1. tetragonal zinc indium telluride (001) grown on cubic cuprous oxide (110), fit 2: r²SCAN+rVV10 with HSE06 band edges barrier height for holes going from ZnIn2Te4 to Cu2O 0.391 eV, barrier height for electrons going from Cu2O to ZnIn2Te4 -0.115 eV
2. cubic dysprosium oxide (110) grown on cubic yttrium oxide (110): r²SCAN+rVV10 with HSE06 band edges (remark: 4f levels left out) barrier height for holes going from Dy2O3 to Y2O3 0.131 eV, barrier height for electrons going from Y2O3 to Dy2O3 -0.0556 eV
3. Cmc21 Cs2Se3(110) on R-3m NaYS2(0001), fit 3: r²SCAN+rVV10 with HSE06 band edges barrier height for holes going from Cs2Se3 to NaYS2 0.681 eV, barrier height for electrons going from NaYS2 to Cs2Se3 -0.862 eV
4. cubic sodium sulfide (111) grown on hexagonal tungsten diselenide (0001): r²SCAN+rVV10 with HSE06 band edges barrier height for holes going from Na2S to WSe2 0.399 eV, barrier height for electrons going from WSe2 to Na2S 2.57 eV
5. tetragonal AlGaAs2(100) [zincblende (110)] grown on cubic lutetium nitride (100): r²SCAN+rVV10 with HSE06 band edges barrier height for holes going from AlGaAs2 to LuN 0.677 eV, barrier height for electrons going from LuN to AlGaAs2 1.36 eV
6. trigonal selenium(10-10) grown on cubic aluminum arsenide (110): r²SCAN+rVV10 with HSE06 band edges barrier height for holes going from Se to AlAs 0.0999 eV, barrier height for electrons going from AlAs to Se -0.305 eV
7. monoclinic Ba2ZnO3(001) grown on orthorhombic cesium lead bromide (010): r²SCAN+rVV10 with HSE06 band edges barrier height for holes going from Ba2ZnO3 to CsPbBr3 -1.97 eV, barrier height for electrons going from CsPbBr3 to Ba2ZnO3 0.830 eV
8. monoclinic bismuth vanadate (010) grown on cubic boron nitride (100): r²SCAN+rVV10 with HSE06 band edges barrier height for holes going from BiVO4 to BN -1.35 eV, barrier height for electrons going from BN to BiVO4 -4.00 eV
9. orthorhombic Ca3GeO(121) grown on cubic gallium arsenide (110): r²SCAN+rVV10 with HSE06 band edges barrier height for holes going from Ca3GeO to GaAs 0.987 eV, barrier height for electrons going from GaAs to Ca3GeO 0.291 eV
10. orthorhombic barium titanate (010) grown on monoclinic titanium trisulfide (10-1), fit 2: r²SCAN+rVV10 with HSE06 band edges barrier height for holes going from BaTiO3 to TiS3 -1.87 eV, barrier height for electrons going from TiS3 to BaTiO3 0.556 eV
11. cubic strontium titanate (110) grown on cubic magnesium stannide (110): r²SCAN+rVV10 with HSE06 band edges barrier height for holes going from SrTiO3 to Mg2Sn -3.48 eV, barrier height for electrons going from Mg2Sn to SrTiO3 -0.183 eV
12. R-3m RbPrSe2(10-11) on P-3m1 Ag2BaS2(10-11), fit 2: r²SCAN+rVV10 with HSE06 band edges (remark: 4f levels left out) barrier height for holes going from RbPrSe2 to Ag2BaS2 0.0464 eV, barrier height for electrons going from Ag2BaS2 to RbPrSe2 0.575 eV